Simulation summary

compound; space group; method; result
Ba6S8Zr; Fm-3m; Boltzmann equation in r2SCAN; "off-diagonal fraction κOD/κL at 300 K (BTE, r2SCAN) 6.24 %; lattice thermal conductivity anisotropy ratio κ_max/κ_min at 300 K (BTE, r2SCAN) 1.00; lattice thermal conductivity along the least conductive direction at 300 K (r2SCAN) 2.43 W/mK; mean phonon Γ/ω at 300 K (r2SCAN BTE) 2.89 %; lattice thermal conductivity (κxx + κyy + κzz)/3 at 300 K (r2SCAN, BTE) 2.43 W/mK"
Ag5Cr2F12; P-1; r²SCAN; "largest local moment 2.19 μB; saturation magnetization 0.22 T; abs(P(EF)) 100 %; E(lowest non-FM order) − E(FM) 14 meV per magnetic atom"
InSc2Sn3; I4_1/amd; Ziman's formula (on r2SCAN's electron-phonon coupling, with PBEsol's spin-orbit correction); phonon-limited temperature coefficient of resistivity α (300 K) 0.353 % per K
LiGaO2; Pna21; r²SCAN; net spin moment 0.0 μB/atom